First-principles data

Calculations on trigonal Si5Sn in P3m1 with HSE yield a mean atomic volume of 22.3 Å³ per atom.
Calculations on AuInAg2 in P4/mmm with N12 (remark: doubtful) yield an average Fermi velocity of 9.932 10⁵ m/s.
Calculations on cubic Mn2CrSi in Fm-3m with BLYP yield a calculated bandgap of 0.00 eV.
With bond-order (force field), we obtain for wurtzite CdSe in P63mc (+1.5% uniaxial strain along [11-20]) a strain energy of 0.958 meV atom⁻¹ and a tension-positive uniaxial stress of 0.804 GPa.
Calculations on orthorhombic Bi2ZnCaSr in Cmc21 with r2SCAN+D3(BJ)-ATM yield a formation energy of -0.85 eV/atom.
With PBEsol+D3(BJ), we obtain for orthorhombic Ga2InP2Sb in Imm2 (-0.75% uniaxial strain along [010]) (remark: doubtful: the gap is so narrow that the bands may be crossed or inverted) a calculated minimum direct band gap of 0.087 eV.
With r²SCAN, we obtain for Ti2RhAl5 in Cmmm a formation energy of -0.62 eV/atom.
Calculations on tetragonal GaPt2TiSr in I-4m2 (-1.5% biaxial strain in the (001) plane) with HSE yield a mean atomic volume of 19.9 Å³ per atom.
Calculations on rhombohedral AlBN2 in R3m (at 20 GPa) with PET-MAD-S 1.6 (machine-learned potential) yield a κ_l,avg (300 K) of 117.7 W/m-K, a lattice thermal conductivity κ_⊥ (normal to c) at 300 K of 137.0 W/m-K, a c-axis lattice thermal conductivity at 300 K of 78.99 W/m-K and an orientation-averaged phonon thermal conductivity at 300 K for isotopically pure material of 121.4 W/m-K.
Calculations on monoclinic Au2Ca2AsP in C2/m with PET-OMat-S+D3(BJ) (machine-learned potential) yield a transverse wave speed c_T in a polycrystalline solid of 2.169 km/s and a Debye temperature from elastic constants of 261.5 K.
Calculations on SnSb3 in R-3m with GGA-PBEsol yield a D_calc of 6.924 g/cm³, a mean NN distance of 2.936 Å, an a-axis length of 8.592 Å, a length of lattice vector c of 10.89 Å and a mean Sb-site bond distance (CN = 2) of 2.911 Å.
With GGA-PBEsol, we obtain for cubic Pt6SnZr in Fm-3m a mean atomic volume of 16.0 Å³ per atom.